Simulation summary

Task: estimate the G₀W₀@HSE06 result for Ac₂Ge₃O₉ (I23) (start: HSE06).
Answer: minimum direct G0W0 band gap (HSE06 starting point) 4.25 eV and G0W0 offset of the lowest direct gap above the band gap (HSE06 starting point) 0.02 eV